{"compound": "Rh7B3", "space_group": "P63mc", "method": "revTPSS", "ΔEf [eV atom⁻¹]": -0.26}
{"compound": "CuAu-ordered Ga2SbAs", "space_group": "P-4m2", "system": "Br on Sb's site", "method": "a hydrogen-like model (on r2SCAN+rVV10's band mass)", "remark": "a hydrogen-like estimate", "HSE06 donor charge transition level below the conduction band minimum [eV]": 0.00, "HSE06 trap depth of the deepest defect level, relative to the nearest band edge [eV]": 0.01}
{"compound": "SbAs3Te6", "space_group": "P2_1/m, monoclinic", "method": "r2SCAN+rVV10", "equilibrium crystal shape (ECS) elongation": 1.45, "Wulff shape flatness": 1.46, "Wulff area ratio A_{hkl}/A_total for the dominant form [%]": 31, "area-weighted mean surface energy from the Wulff construction [J/m²]": 0.27, "formation energy of a 5 nm nanoparticle [eV atom⁻¹]": 0.067, "sphericity of the Wulff shape": 0.86}
{"compound": "SrZnBi2", "space_group": "I4/mmm, tetragonal", "system": "(1 0 1) surface", "method": "r2SCAN+rVV10", "workfunction [eV]": 3.81}
{"compound": "Cd2ZnSe2S", "space_group": "Cmc2_1, orthorhombic", "method": "r2SCAN+rVV10", "net spin moment [Bohr magnetons per atom]": 0.00}
{"compound": "Ga12Al3BiP16", "space_group": "I-43m, cubic", "method": "r2SCANh", "computed band gap with SOC [eV]": 0.99, "D_calc [g/cm^3]": 4.02, "signed distance to the hull of all other phases (positive above) [meV atom⁻¹]": 70}
{"compound": "melilite-type Ba2ZnGe2O7", "system": "(1 0 1) surface", "method": "band alignment in G0W0 (on r2SCAN's bands)", "remark": "about 1.2 eV more on a face of like energy", "G0W0 ionization potential [eV]": 7.49, "G0W0 electron affinity [eV]": 1.48, "VBO for holes coming from CdTe (G₀W₀, most stable face) [eV]": 1.20}
{"compound": "La8Sc7InO24", "space_group": "P-1", "system": "(201) surface", "method": "DFT (r2SCAN)", "surface formation energy [J/m²]": 1.23}
{"compound": "tetraindium triselenide", "space_group": "Pnnm, orthorhombic", "method": "r2SCAN+rVV10", "V/N [A^3/atom]": 27.8}
{"compound": "LiCu3W4O16", "space_group": "P1, triclinic", "method": "DFT (r2SCAN)", "net spin moment [Bohr magnetons per atom]": 0.00}
{"compound": "BaZnGeS4", "space_group": "I222, orthorhombic", "system": "(0 1 0) surface", "method": "DFT (r2SCAN)", "surface formation energy [J/m²]": 0.30}
{"compound": "Y5Pt2Bi", "space_group": "I4/mcm, tetragonal", "method": "DFT (r2SCAN)", "net spin moment [Bohr magnetons per atom]": 0.00}